Relaxed structures from a DFT study of Ni(tmeda)Cl2 adsorbed on Al/Ni-terminated NiAl(110) precovered with 7.3 CH3 per nm²

They can include metastable forms and reference structures, such as a clean host or a free molecule. Learned potentials proposed many of the starting structures, and made any amorphous part.

A slab (Al56C18Cl2H52N2Ni57, net moment 1 μB), relaxed in rev-vdW-DF2 with the first 56 atoms held:
187
Lattice="14.112 0 0 -4.704 11.6418 0 0 0 27.5" pbc="T T F"
Ni 0 0 6
Ni 7.056 0 6
Al 4.704 0.832 6
Al 11.76 0.832 6
Ni 2.352 1.663 6
Ni 9.408 1.663 6
Al 0 2.495 6
Al 7.056 2.495 6
Ni 4.704 3.326 6
Ni 11.76 3.326 6
Al 2.352 4.158 6
Al 9.408 4.158 6
Ni 0 4.989 6
Ni 7.056 4.989 6
Al -2.352 5.821 6
Al 4.704 5.821 6
Ni 2.352 6.652 6
Ni 9.408 6.652 6
Al 0 7.484 6
Al 7.056 7.484 6
Ni -2.352 8.316 6
Ni 4.704 8.316 6
Al 2.352 9.147 6
Al 9.408 9.147 6
Ni 0 9.979 6
Ni 7.056 9.979 6
Al -2.352 10.81 6
Al 4.704 10.81 6
Ni 3.528 0 8.037
Ni 10.584 0 8.037
Al 1.176 0.832 8.037
Al 8.232 0.832 8.037
Ni 5.88 1.663 8.037
Ni 12.936 1.663 8.037
Al 3.528 2.495 8.037
Al 10.584 2.495 8.037
Ni 1.176 3.326 8.037
Ni 8.232 3.326 8.037
Al -1.176 4.158 8.037
Al 5.88 4.158 8.037
Ni 3.528 4.989 8.037
Ni 10.584 4.989 8.037
Al 1.176 5.821 8.037
Al 8.232 5.821 8.037
Ni -1.176 6.652 8.037
Ni 5.88 6.652 8.037
Al 3.528 7.484 8.037
Al 10.584 7.484 8.037
Ni 1.176 8.316 8.037
Ni 8.232 8.316 8.037
Al -1.176 9.147 8.037
Al 5.88 9.147 8.037
Ni -3.528 9.979 8.037
Ni 3.528 9.979 8.037
Al 1.176 10.81 8.037
Al 8.232 10.81 8.037
Al 4.683 0.813 10.015
Al 11.748 0.8 10.017
Al 9.422 4.14 9.961
Al 2.363 4.156 9.971
Al 0.029 7.486 10.029
Al 7.078 7.47 9.971
Al -2.345 10.792 9.992
Al 4.729 10.8 9.989
Ni 2.325 1.646 10.087
Ni 9.365 1.63 10.097
Al -0.004 2.494 10.092
Al 7.049 2.494 10.099
Ni 4.702 3.328 10.081
Ni 11.769 3.313 10.076
Ni 0.01 4.971 10.097
Ni 7.044 4.966 10.101
Al -2.326 5.795 10.123
Al 4.7 5.797 10.126
Ni 9.463 6.649 10.116
Ni -2.361 8.241 10.118
Ni 4.693 8.26 10.104
Al 9.444 9.137 10.105
Al 2.382 9.164 10.054
Ni 0.022 9.994 10.06
Ni 7.111 9.977 10.074
Ni -4.676 11.626 10.105
Ni 7.089 0.003 10.157
Ni 2.384 6.673 10.171
Ni 5.753 1.606 11.911
Ni 12.841 1.564 11.92
Ni 1.262 3.428 11.93
Ni 8.327 3.443 11.921
Ni 10.483 4.909 11.944
Ni 5.964 6.736 11.941
Ni 8.167 8.306 11.942
Ni 3.647 10.046 11.918
Ni 3.468 0 11.965
Ni 10.564 0.005 11.975
Ni 3.376 4.92 11.973
Al 8.217 5.866 12.021
Ni -1.081 6.697 12.023
Ni 1.213 8.424 11.966
Al -1.177 9.134 11.997
Al 5.897 9.171 11.995
Ni -3.447 10.085 11.967
Al 3.522 2.443 12.105
Al 10.573 2.429 12.061
Al 1.109 5.906 12.092
Al 1.105 0.923 12.25
Al -1.193 4.105 12.238
Al 1.148 10.845 12.175
Al 8.153 0.925 12.331
Al 5.871 4.138 12.28
Al 10.6 7.454 12.334
Al 8.262 10.791 12.287
Al 3.558 7.436 12.354
C 9.744 3.72 13.643
C -1.979 10.177 13.648
C 5.11 10.226 13.638
C 2.73 3.771 13.684
C 7.381 6.964 13.675
C -0.179 6.495 13.918
C 1.305 9.754 13.933
H 8.698 3.719 14.002
H 3.153 4.739 14.025
H 10.201 4.674 13.982
H 6.319 6.906 13.999
H 7.774 7.934 14.04
H 1.43 8.652 13.993
H -3.034 10.16 13.995
H 4.058 10.16 13.971
H -1.543 11.118 14.036
H 5.505 11.209 13.974
H 1.693 3.71 14.058
H 10.257 2.926 14.223
C -1.216 3.586 14.227
H -1.491 9.356 14.212
H 5.665 9.47 14.229
H 3.28 2.993 14.254
C 5.911 4.036 14.327
H 0.682 5.888 14.287
H 7.904 6.193 14.276
C 7.776 1.052 14.352
H 12.672 2.515 14.388
H -1.047 6.014 14.383
C 3.596 7.307 14.406
C 10.548 7.443 14.382
H -0.038 7.484 14.369
H 2.189 10.15 14.45
H 6.689 1.014 14.536
H 0.422 10.012 14.536
Cl 1.175 1.125 14.653
H 5.594 3.039 14.668
H -0.221 3.758 14.657
H 6.915 4.213 14.74
Cl 8.268 10.515 14.673
H 8.135 1.994 14.787
H 12.162 4.19 14.786
H 5.235 4.781 14.773
H 10.108 6.513 14.776
H 4.404 6.644 14.753
H 2.65 6.888 14.788
H -2.549 7.522 14.797
H 9.953 8.286 14.766
H 8.231 0.227 14.922
H 3.735 8.281 14.896
H 10.582 1.024 15.59
Ni 13.526 0.63 16.024
H 6.156 10.44 16.355
H 11.231 2.401 16.508
C 10.821 1.387 16.598
H 1.766 2.827 16.602
H 0.235 3.731 16.735
N 11.816 0.478 17.208
H 9.89 1.415 17.198
C 0.917 3.049 17.259
C 6.503 10.779 17.336
H 1.984 0.677 17.587
N 0.204 1.798 17.587
H 7.254 10.068 17.706
H 12.659 2.995 18.012
H 5.644 10.811 18.035
H 1.286 3.536 18.183
C 1.148 0.885 18.266
C 13.165 2.125 18.455
H -4.044 11.576 18.507
C 12.209 0.953 18.553
H 12.687 0.111 19.074
H 11.316 1.239 19.144
H 1.538 1.347 19.197
H -0.606 2.423 19.467

A slab (Al56C18Cl2H52N2Ni57, net moment 0.9 μB), relaxed in rev-vdW-DF2 with the first 56 atoms held:
187
Lattice="14.112 0 0 -4.704 11.6418 0 0 0 27.5" pbc="T T F"
Ni 0 0 6
Ni 7.056 0 6
Al 4.704 0.832 6
Al 11.76 0.832 6
Ni 2.352 1.663 6
Ni 9.408 1.663 6
Al 0 2.495 6
Al 7.056 2.495 6
Ni 4.704 3.326 6
Ni 11.76 3.326 6
Al 2.352 4.158 6
Al 9.408 4.158 6
Ni 0 4.989 6
Ni 7.056 4.989 6
Al -2.352 5.821 6
Al 4.704 5.821 6
Ni 2.352 6.652 6
Ni 9.408 6.652 6
Al 0 7.484 6
Al 7.056 7.484 6
Ni -2.352 8.316 6
Ni 4.704 8.316 6
Al 2.352 9.147 6
Al 9.408 9.147 6
Ni 0 9.979 6
Ni 7.056 9.979 6
Al -2.352 10.81 6
Al 4.704 10.81 6
Ni 3.528 0 8.037
Ni 10.584 0 8.037
Al 1.176 0.832 8.037
Al 8.232 0.832 8.037
Ni 5.88 1.663 8.037
Ni 12.936 1.663 8.037
Al 3.528 2.495 8.037
Al 10.584 2.495 8.037
Ni 1.176 3.326 8.037
Ni 8.232 3.326 8.037
Al -1.176 4.158 8.037
Al 5.88 4.158 8.037
Ni 3.528 4.989 8.037
Ni 10.584 4.989 8.037
Al 1.176 5.821 8.037
Al 8.232 5.821 8.037
Ni -1.176 6.652 8.037
Ni 5.88 6.652 8.037
Al 3.528 7.484 8.037
Al 10.584 7.484 8.037
Ni 1.176 8.316 8.037
Ni 8.232 8.316 8.037
Al -1.176 9.147 8.037
Al 5.88 9.147 8.037
Ni -3.528 9.979 8.037
Ni 3.528 9.979 8.037
Al 1.176 10.81 8.037
Al 8.232 10.81 8.037
Al 4.686 0.809 10.011
Ni 11.751 3.302 10.038
Al 9.416 4.147 9.961
Al 2.369 4.156 9.972
Al 7.078 7.475 9.97
Al 2.377 9.155 10.05
Ni 0.017 9.99 10.048
Al -2.35 10.79 9.993
Al 4.732 10.797 9.987
Al 11.775 0.812 10.066
Ni 2.328 1.638 10.083
Ni 9.362 1.621 10.087
Al -0.008 2.491 10.074
Al 7.052 2.494 10.1
Ni 4.704 3.321 10.078
Ni 0.042 4.98 10.116
Ni 7.043 4.969 10.102
Al -2.335 5.797 10.078
Al 4.697 5.797 10.126
Ni 9.46 6.662 10.114
Al 0.029 7.472 10.062
Ni -2.374 8.253 10.095
Ni 4.691 8.258 10.104
Al 9.441 9.153 10.104
Ni 7.11 9.984 10.076
Ni 0.025 0.012 10.166
Ni 7.095 -0.001 10.15
Ni 2.368 6.664 10.219
Ni 5.76 1.597 11.908
Ni 1.287 3.38 11.906
Ni 8.328 3.453 11.923
Ni 10.512 4.924 11.938
Ni 5.973 6.738 11.937
Ni 8.172 8.314 11.943
Ni 3.639 10.037 11.912
Ni 10.541 0.002 11.977
Ni 12.881 1.663 12.035
Al 10.551 2.433 12.023
Ni 3.389 4.904 11.97
Al 8.224 5.871 12.019
Ni -1.183 6.611 12.002
Ni 1.227 8.444 11.984
Al -1.167 9.097 11.984
Al 5.898 9.172 11.995
Ni -3.435 10.069 11.975
Ni -1.216 11.621 11.957
Al 3.536 2.427 12.105
Al -1.205 4.11 12.091
Al 1.113 5.893 12.195
Al 1.155 10.84 12.165
Al 1.149 0.897 12.277
Al 8.148 0.923 12.335
Al 5.874 4.136 12.279
Al 8.262 10.816 12.269
Al 3.569 7.431 12.353
Al 10.586 7.455 12.354
C 9.765 3.69 13.638
C -1.957 10.113 13.646
C 5.121 10.23 13.638
C 2.736 3.763 13.674
C 7.386 6.973 13.671
C -1.158 3.068 13.905
C 1.295 9.704 13.911
H 12.771 1.969 14.042
H 8.718 3.723 13.995
H 10.255 4.63 13.976
H 3.159 4.738 14.004
C 0.067 6.21 13.974
H -1.011 6.527 13.963
H 6.325 6.913 13.994
H 7.778 7.945 14.034
H 1.299 8.592 13.976
H -3.007 10.105 14.004
H 4.072 10.164 13.978
H -1.506 11.047 14.031
H 5.51 11.221 13.963
H 1.703 3.716 14.057
H 10.242 2.874 14.219
H -1.469 9.284 14.199
H 5.686 9.486 14.236
H 3.288 2.994 14.253
C 5.917 4.04 14.326
H 7.912 6.204 14.272
C 7.769 1.039 14.357
H -0.188 3.236 14.382
C 3.628 7.302 14.402
C 10.531 7.43 14.408
H 2.209 10.014 14.431
H 6.681 1.025 14.537
H 12.17 3.574 14.492
H 0.071 5.271 14.546
H 0.435 10.043 14.508
H 0.574 6.982 14.57
Cl 1.316 1.047 14.716
H 5.596 3.045 14.669
H 6.923 4.213 14.737
Cl 8.29 10.553 14.652
H 8.149 1.969 14.801
H 5.245 4.789 14.771
H 10.081 6.499 14.787
H 4.482 6.702 14.752
H 2.717 6.811 14.779
H -2.571 7.496 14.842
H 9.941 8.274 14.799
H 8.201 0.198 14.921
H 3.692 8.285 14.893
H 10.626 0.814 15.663
Ni 13.613 0.616 16.055
H 11.213 2.253 16.527
H 1.637 3.025 16.464
H 6.362 10.275 16.463
H 0.025 3.777 16.597
C 10.867 1.219 16.654
C 0.787 3.198 17.134
N 11.929 0.388 17.262
H 9.951 1.21 17.277
C 6.707 10.656 17.43
H 2.096 0.955 17.546
N 0.216 1.902 17.553
H 7.51 10.004 17.798
H 12.591 2.975 18.004
H 1.127 3.776 18.016
H 5.863 10.647 18.147
C 1.267 1.126 18.244
C 13.177 2.156 18.446
H 0.879 0.149 18.559
C 12.319 0.914 18.589
H 12.877 0.12 19.106
H 1.64 1.677 19.131
H 11.423 1.139 19.201
H -0.593 2.5 19.443

A slab (Al56C18Cl2H52N2Ni57, net moment 1 μB), relaxed in rev-vdW-DF2 with the first 56 atoms held:
187
Lattice="14.112 0 0 -4.704 11.6418 0 0 0 27.5" pbc="T T F"
Ni 0 0 6
Ni 7.056 0 6
Al 4.704 0.832 6
Al 11.76 0.832 6
Ni 2.352 1.663 6
Ni 9.408 1.663 6
Al 0 2.495 6
Al 7.056 2.495 6
Ni 4.704 3.326 6
Ni 11.76 3.326 6
Al 2.352 4.158 6
Al 9.408 4.158 6
Ni 0 4.989 6
Ni 7.056 4.989 6
Al -2.352 5.821 6
Al 4.704 5.821 6
Ni 2.352 6.652 6
Ni 9.408 6.652 6
Al 0 7.484 6
Al 7.056 7.484 6
Ni -2.352 8.316 6
Ni 4.704 8.316 6
Al 2.352 9.147 6
Al 9.408 9.147 6
Ni 0 9.979 6
Ni 7.056 9.979 6
Al -2.352 10.81 6
Al 4.704 10.81 6
Ni 3.528 0 8.037
Ni 10.584 0 8.037
Al 1.176 0.832 8.037
Al 8.232 0.832 8.037
Ni 5.88 1.663 8.037
Ni 12.936 1.663 8.037
Al 3.528 2.495 8.037
Al 10.584 2.495 8.037
Ni 1.176 3.326 8.037
Ni 8.232 3.326 8.037
Al -1.176 4.158 8.037
Al 5.88 4.158 8.037
Ni 3.528 4.989 8.037
Ni 10.584 4.989 8.037
Al 1.176 5.821 8.037
Al 8.232 5.821 8.037
Ni -1.176 6.652 8.037
Ni 5.88 6.652 8.037
Al 3.528 7.484 8.037
Al 10.584 7.484 8.037
Ni 1.176 8.316 8.037
Ni 8.232 8.316 8.037
Al -1.176 9.147 8.037
Al 5.88 9.147 8.037
Ni -3.528 9.979 8.037
Ni 3.528 9.979 8.037
Al 1.176 10.81 8.037
Al 8.232 10.81 8.037
Al 4.71 0.823 9.967
Al 9.43 4.137 9.975
Al 2.359 4.165 9.977
Al -2.34 5.797 10.042
Ni 9.407 6.622 9.999
Al 7.078 7.481 9.978
Ni -2.333 8.295 10.036
Al 4.735 10.803 9.979
Al 11.778 0.817 10.063
Ni 9.361 1.625 10.098
Ni 2.352 1.659 10.092
Al -0.004 2.471 10.063
Al 7.049 2.497 10.141
Ni 4.706 3.32 10.117
Ni 11.764 3.312 10.05
Ni 0.024 4.96 10.124
Ni 7.057 4.966 10.124
Al 4.709 5.805 10.135
Al 0.007 7.466 10.081
Ni 4.701 8.268 10.102
Al 2.373 9.149 10.06
Al 9.436 9.143 10.065
Ni -0.013 9.991 10.101
Ni 7.114 9.981 10.081
Al -2.366 10.794 10.058
Ni 7.089 0.014 10.175
Ni 2.363 6.659 10.217
Ni -4.699 11.635 10.176
Ni 3.568 0.055 11.904
Ni 1.267 3.331 11.908
Ni 6.012 6.749 11.949
Ni 3.673 10.055 11.911
Ni 10.567 0.001 11.962
Ni 5.725 1.551 11.954
Ni 12.913 1.648 12.041
Al 10.573 2.44 12.025
Ni 8.37 3.477 11.952
Ni 3.384 4.92 11.966
Ni 10.56 4.964 11.979
Al 8.269 5.883 12.033
Ni -1.25 6.547 12.004
Al 10.578 7.418 12.012
Ni 8.221 8.315 11.969
Ni 1.183 8.376 11.979
Al 5.912 9.17 12.007
Ni -3.517 9.936 12.02
Al 3.524 2.491 12.148
Al -1.199 4.081 12.122
Al -1.233 9.105 12.117
Al 1.221 10.743 12.118
Al 1.081 5.876 12.192
Al 1.179 0.81 12.256
Al 8.161 0.935 12.326
Al 5.9 4.153 12.287
Al 3.574 7.449 12.335
Al 8.255 10.805 12.295
C 5.093 10.255 13.633
C 4.494 1.059 13.668
C 9.767 3.665 13.665
C 2.645 3.868 13.69
C 7.505 7.011 13.705
H 4.046 0.069 13.899
C -1.13 2.96 13.913
H 1.283 8.546 13.914
C -2.248 9.401 13.923
C 1.231 9.664 13.896
H 5.525 11.231 13.947
H 5.54 1 14.027
H 12.796 1.862 14.048
H 8.72 3.662 14.029
H 1.589 3.809 14.002
H 10.232 4.615 14.015
H 2.984 4.896 13.953
C 0.113 6.166 14.021
H -0.934 6.566 14.021
H 6.454 6.94 14.05
H -3.315 9.739 13.992
H 4.044 10.242 13.982
H 7.9 7.988 14.056
H 10.266 2.854 14.232
H 5.628 9.498 14.24
C 5.894 4.172 14.336
H 8.061 6.248 14.289
C 8 1.09 14.37
H 3.984 1.736 14.364
H -0.163 3.128 14.396
H 3.187 3.217 14.39
C 3.656 7.361 14.385
H -2.23 8.424 14.433
H 12.195 3.464 14.496
H 0.34 9.922 14.486
H 2.121 9.963 14.466
H -1.712 10.139 14.538
H 0.056 5.222 14.582
H 0.688 6.889 14.618
Cl 1.399 0.898 14.669
H 7.439 1.99 14.653
H 6.889 4.408 14.743
H 5.195 4.927 14.724
H 4.573 6.869 14.742
Cl 8.228 10.563 14.697
H 7.487 0.225 14.818
H 8.992 1.159 14.84
H 5.601 3.198 14.753
H 2.807 6.784 14.786
H 3.614 8.356 14.851
H 10.745 0.389 16.032
Ni 13.768 0.503 16.12
H 1.701 2.996 16.329
H 0.072 3.675 16.582
H 11.282 1.917 16.766
H 6.796 9.947 16.806
C 11.045 0.866 16.973
C 0.901 3.142 17.064
H 2.354 0.988 17.418
N 12.233 0.16 17.5
N 0.43 1.829 17.547
H 10.202 0.811 17.691
C 7.172 10.388 17.736
H 1.286 3.752 17.906
H 12.776 2.805 18.09
H 8.065 9.832 18.051
C 1.569 1.123 18.172
H 1.261 0.131 18.523
C -0.665 2.046 18.517
H 6.392 10.309 18.519
C 12.689 0.758 18.772
H 1.973 1.708 19.023
H 13.34 0.024 19.269
H 11.832 0.947 19.449
H -0.272 2.453 19.471

A slab (Al56C18Cl2H52N2Ni57, net moment 0.8 μB), relaxed in rev-vdW-DF2 with the first 56 atoms held:
187
Lattice="14.112 0 0 -4.704 11.6418 0 0 0 27.5" pbc="T T F"
Ni 0 0 6
Ni 7.056 0 6
Al 4.704 0.832 6
Al 11.76 0.832 6
Ni 2.352 1.663 6
Ni 9.408 1.663 6
Al 0 2.495 6
Al 7.056 2.495 6
Ni 4.704 3.326 6
Ni 11.76 3.326 6
Al 2.352 4.158 6
Al 9.408 4.158 6
Ni 0 4.989 6
Ni 7.056 4.989 6
Al -2.352 5.821 6
Al 4.704 5.821 6
Ni 2.352 6.652 6
Ni 9.408 6.652 6
Al 0 7.484 6
Al 7.056 7.484 6
Ni -2.352 8.316 6
Ni 4.704 8.316 6
Al 2.352 9.147 6
Al 9.408 9.147 6
Ni 0 9.979 6
Ni 7.056 9.979 6
Al -2.352 10.81 6
Al 4.704 10.81 6
Ni 3.528 0 8.037
Ni 10.584 0 8.037
Al 1.176 0.832 8.037
Al 8.232 0.832 8.037
Ni 5.88 1.663 8.037
Ni 12.936 1.663 8.037
Al 3.528 2.495 8.037
Al 10.584 2.495 8.037
Ni 1.176 3.326 8.037
Ni 8.232 3.326 8.037
Al -1.176 4.158 8.037
Al 5.88 4.158 8.037
Ni 3.528 4.989 8.037
Ni 10.584 4.989 8.037
Al 1.176 5.821 8.037
Al 8.232 5.821 8.037
Ni -1.176 6.652 8.037
Ni 5.88 6.652 8.037
Al 3.528 7.484 8.037
Al 10.584 7.484 8.037
Ni 1.176 8.316 8.037
Ni 8.232 8.316 8.037
Al -1.176 9.147 8.037
Al 5.88 9.147 8.037
Ni -3.528 9.979 8.037
Ni 3.528 9.979 8.037
Al 1.176 10.81 8.037
Al 8.232 10.81 8.037
Ni 7.023 0 10.028
Al 4.709 0.825 10.004
Al 11.749 0.85 9.976
Ni 9.41 1.69 10.041
Al 7.046 2.487 10.041
Ni 4.681 3.298 10.018
Al 2.352 4.159 9.977
Al 0.029 7.464 9.979
Al 9.415 9.141 9.962
Ni 0.037 0.037 10.077
Ni 2.318 1.656 10.084
Al -0.019 2.498 10.125
Al 9.41 4.166 10.084
Ni -0.039 4.958 10.117
Ni 7.099 4.983 10.053
Al -2.355 5.825 10.082
Al 4.735 5.85 10.095
Ni 9.394 6.639 10.094
Ni 2.438 6.662 10.124
Al 7.044 7.487 10.072
Ni -2.298 8.325 10.123
Al 2.38 9.138 10.07
Ni -0.015 9.933 10.12
Ni 6.985 9.946 10.112
Al -2.364 10.799 10.081
Al 4.685 10.787 10.098
Ni 11.766 3.383 10.151
Ni 4.713 8.332 10.376
Ni 3.578 0.05 11.892
Ni 1.264 3.406 11.942
Ni -1.121 6.753 11.939
Ni 1.12 8.272 11.928
Ni 8.335 8.382 11.919
Ni -3.641 9.937 11.938
Al 8.21 10.825 11.937
Ni 10.61 0.12 11.955
Al 8.225 0.802 12.01
Ni 5.831 1.632 12.009
Ni 12.824 1.585 11.973
Ni 8.187 3.253 12.021
Al 5.854 4.139 11.965
Ni 3.483 4.9 11.961
Al 1.178 5.838 11.993
Ni 5.976 6.638 12.044
Al 3.521 2.472 12.059
Al 10.558 2.568 12.075
Ni 10.554 5.056 12.108
Al 10.622 7.46 12.084
Ni 3.428 10.009 12.084
Al 1.197 10.784 12.105
Al 8.234 5.778 12.192
Al 1.151 0.822 12.331
Al -1.159 4.167 12.36
Al 3.566 7.434 12.423
Al 5.899 9.232 12.422
Al -1.208 9.262 12.367
C 0.389 6.953 13.615
C 11.358 1.341 13.68
C 2.719 3.689 13.675
C 9.749 8.655 13.668
C 7.09 6.143 13.924
H -0.674 6.931 13.946
H 10.9 0.393 14.028
H 12.413 1.339 14.03
H 1.659 3.654 13.996
H 3.128 4.653 14.039
H 6.038 6.521 13.98
H 0.803 7.92 13.967
H 8.694 8.606 14.006
H 10.133 9.642 13.999
C 2.604 10.468 13.96
C 10.4 5.385 14.111
H 0.896 6.176 14.221
Cl 5.348 1.549 14.331
H 10.847 2.127 14.27
Cl 8.31 2.669 14.348
H 3.24 2.911 14.264
H 10.298 7.922 14.289
H 1.551 10.647 14.273
C 1.204 0.794 14.381
C -0.934 4.019 14.393
H 7.081 5.163 14.428
C -1.248 9.524 14.404
H 2.882 9.523 14.442
C 6.196 9.514 14.434
H 3.15 11.3 14.437
H 9.508 5.902 14.492
H 11.279 5.912 14.511
H 7.666 6.858 14.53
C 3.61 7.193 14.463
H 10.384 4.379 14.551
H 7.094 10.123 14.636
H -0.065 3.419 14.693
H 4.073 6.234 14.747
H -1.771 10.454 14.665
H 2.241 0.84 14.751
H 0.65 1.644 14.806
H 12.295 3.539 14.836
H -0.231 9.585 14.823
H -3.957 11.514 14.777
H -0.84 5.006 14.867
H 2.618 7.235 14.938
H 4.225 7.986 14.912
H -1.762 8.692 14.913
H 5.333 10.046 14.866
H 6.318 8.566 14.98
Ni 6.76 2.225 15.919
H 8.927 4.513 16.298
H -0.155 11.607 16.335
H 3.725 2.165 16.524
H 9.739 2.321 16.679
H 7.375 5.048 16.991
H 1.368 11.124 17.123
C 5.158 0.08 17.239
C 8.28 4.456 17.18
N 5.52 1.504 17.413
N 7.907 3.047 17.427
C 4.28 2.311 17.459
C 9.142 2.249 17.596
H 4.518 3.377 17.553
H 8.896 1.192 17.76
H 8.819 4.874 18.053
H -0.121 11.358 18.112
H 3.645 1.998 18.311
H 9.733 2.627 18.453
C 7.061 2.97 18.641
H 6.363 3.819 18.612
H 6.995 0.814 18.729
C 6.297 1.662 18.663
H 5.633 1.613 19.548
H 7.676 3.079 19.556

A slab (Al56C18Cl2H52N2Ni57), relaxed in rev-vdW-DF2 with the first 56 atoms held:
187
Lattice="14.112 0 0 -4.704 11.6418 0 0 0 27.5" pbc="T T F"
Ni 0 0 6
Ni 7.056 0 6
Al 4.704 0.832 6
Al 11.76 0.832 6
Ni 2.352 1.663 6
Ni 9.408 1.663 6
Al 0 2.495 6
Al 7.056 2.495 6
Ni 4.704 3.326 6
Ni 11.76 3.326 6
Al 2.352 4.158 6
Al 9.408 4.158 6
Ni 0 4.989 6
Ni 7.056 4.989 6
Al -2.352 5.821 6
Al 4.704 5.821 6
Ni 2.352 6.652 6
Ni 9.408 6.652 6
Al 0 7.484 6
Al 7.056 7.484 6
Ni -2.352 8.316 6
Ni 4.704 8.316 6
Al 2.352 9.147 6
Al 9.408 9.147 6
Ni 0 9.979 6
Ni 7.056 9.979 6
Al -2.352 10.81 6
Al 4.704 10.81 6
Ni 3.528 0 8.037
Ni 10.584 0 8.037
Al 1.176 0.832 8.037
Al 8.232 0.832 8.037
Ni 5.88 1.663 8.037
Ni 12.936 1.663 8.037
Al 3.528 2.495 8.037
Al 10.584 2.495 8.037
Ni 1.176 3.326 8.037
Ni 8.232 3.326 8.037
Al -1.176 4.158 8.037
Al 5.88 4.158 8.037
Ni 3.528 4.989 8.037
Ni 10.584 4.989 8.037
Al 1.176 5.821 8.037
Al 8.232 5.821 8.037
Ni -1.176 6.652 8.037
Ni 5.88 6.652 8.037
Al 3.528 7.484 8.037
Al 10.584 7.484 8.037
Ni 1.176 8.316 8.037
Ni 8.232 8.316 8.037
Al -1.176 9.147 8.037
Al 5.88 9.147 8.037
Ni -3.528 9.979 8.037
Ni 3.528 9.979 8.037
Al 1.176 10.81 8.037
Al 8.232 10.81 8.037
Al 11.748 0.792 10.02
Al 2.386 4.109 9.976
Al 9.439 4.143 9.971
Al 0.03 7.449 9.993
Al 7.094 7.459 9.984
Al 9.403 9.115 10.021
Ni -0.007 9.92 10.032
Ni 7.055 9.955 10.025
Al 4.718 10.788 10.016
Ni 0.026 0.004 10.054
Al 4.724 0.792 10.053
Ni 2.358 1.609 10.132
Ni 9.409 1.641 10.098
Al 0.02 2.474 10.103
Al 7.066 2.479 10.102
Ni 4.745 3.295 10.138
Ni 11.778 3.316 10.095
Ni 0.009 4.938 10.108
Ni 7.061 4.948 10.122
Al -2.317 5.796 10.134
Al 4.734 5.782 10.145
Ni 2.415 6.62 10.122
Ni 9.485 6.652 10.124
Ni -2.342 8.266 10.141
Ni 4.716 8.256 10.127
Al 2.389 9.106 10.058
Al -2.338 10.789 10.053
Ni 2.406 11.635 10.051
Ni 12.855 1.568 11.911
Ni 1.286 3.378 11.946
Ni 8.358 3.443 11.931
Ni 1.169 8.284 11.945
Ni -3.605 9.919 11.874
Ni 10.547 -0.001 12.023
Ni 5.868 1.55 12.018
Ni 3.417 4.867 11.961
Ni 10.507 4.915 11.966
Al 1.178 5.824 12.047
Al 8.25 5.872 12.034
Ni -1.064 6.738 11.977
Ni 6.012 6.775 11.962
Ni 8.208 8.341 11.975
Al 5.897 9.198 12.049
Ni 3.576 9.974 11.953
Al 1.23 10.715 11.989
Ni -1.136 11.6 12.018
Al 3.581 2.393 12.12
Al 10.611 2.429 12.108
Al -1.182 9.19 12.12
Al 8.226 10.783 12.079
Al 8.197 0.86 12.166
Al 1.138 0.804 12.291
Al -1.15 4.108 12.303
Al 5.898 4.149 12.31
Al 3.573 7.417 12.352
Al 10.633 7.448 12.397
C 2.685 3.596 13.658
C 9.72 3.65 13.693
C 0.361 6.931 13.694
C 7.442 6.999 13.684
C 5.105 10.276 13.721
C -1.321 10.274 13.889
C 7.197 1.11 13.962
H 6.134 1.467 14.008
H 1.639 3.522 14.021
H 8.664 3.631 14.029
H -0.696 6.898 14.033
H 6.391 6.941 14.031
H 0.776 7.907 14.023
H 7.847 7.975 14.029
H 4.041 10.187 14.023
H -1.181 11.377 14.02
H 3.082 4.548 14.062
H 10.155 4.602 14.06
H 5.458 11.274 14.063
C 0.822 0.805 14.31
H 3.219 2.823 14.26
H 10.227 2.854 14.279
C 5.853 4.245 14.345
H 0.884 6.17 14.309
H 7.981 6.234 14.28
H 5.653 9.539 14.342
C -1.178 4.072 14.35
C 3.566 7.405 14.402
H -2.289 10.039 14.351
H 7.181 0.141 14.485
H -0.02 1.475 14.542
C 10.647 7.497 14.452
H -0.51 9.824 14.489
H 7.749 1.837 14.577
H -4.158 11.43 14.634
H 12.487 3.127 14.699
H 5.291 5.128 14.684
H 5.368 3.364 14.788
H -0.168 4.137 14.785
H 6.863 4.308 14.782
H -1.776 4.904 14.755
H 3.158 6.474 14.825
H 4.577 7.527 14.821
H -2.444 7.623 14.846
H 2.951 8.24 14.776
H 10.044 8.351 14.805
H 1.708 1.135 14.879
H 10.231 6.581 14.903
Cl 4.219 1.452 16.445
H -1.618 10.675 16.521
H -0.455 1.948 16.665
H -3.377 10.741 16.753
Cl 2.421 3.882 17.101
H -0.121 3.563 17.339
C -2.42 10.559 17.256
Ni 2.411 1.773 17.604
C -0.403 2.536 17.59
H -2.409 9.537 17.677
H 13.928 0.096 17.926
H 12.728 2.52 18.099
H -0.116 11.305 18.248
N -2.209 11.556 18.338
N 0.63 1.95 18.482
C 0.209 0.568 18.838
C -0.912 11.266 18.998
C -3.295 11.455 19.349
H 1.084 3.79 19.384
H -0.949 10.265 19.466
H 13.504 0.591 19.582
H -3.536 10.397 19.554
C 0.746 2.795 19.695
H 3.987 0.386 19.764
H -0.234 2.861 20.202
H 1.777 0.258 20.285
H 1.488 2.375 20.385
